Calculated properties

Task: estimate the DFT (r2SCAN) result for C [Fd-3m].
Answer: top of the phonon bands (216-site supercell) 1349 cm-1

Task: estimate the DFT (r2SCAN) result for 2H-WS2 (2H polytype, at the measured lattice).
Answer: top of the phonon bands (120-site supercell, without LO-TO splitting) 449 cm-1

Q: What does DFT (r2SCAN) give for ferroelectric orthorhombic HfO2?
A: The top of the phonon bands (144-site supercell, without LO-TO splitting) is 786 cm-1.

Q: What does DFT (r2SCAN) give for monoclinic Ga2O3?
A: The top of the phonon bands (170-site supercell, without LO-TO splitting) is 809 cm-1.

Q: What does DFT (r2SCAN) give for rutile TiO2 [P42/mnm]?
A: The top of the phonon bands (144-site supercell, without LO-TO splitting) is 835 cm-1.

Q: What does DFT (r2SCAN) give for cubic BAs?
A: The top of the phonon bands (216-site supercell, without LO-TO splitting) is 732 cm-1.

Q: What does DFT (r2SCAN) give for corundum (Al2O3)?
A: The top of the phonon bands (190-site supercell, without LO-TO splitting) is 877 cm-1.

Q: What does DFT (r2SCAN) give for CaF2 [Fm-3m]?
A: The top of the phonon bands (120-site supercell, without LO-TO splitting) is 440 cm-1.

Q: What does DFT (r2SCAN) give for ZrSiO4 [I41/amd]?
A: The top of the phonon bands (180-site supercell, without LO-TO splitting) is 1104 cm-1.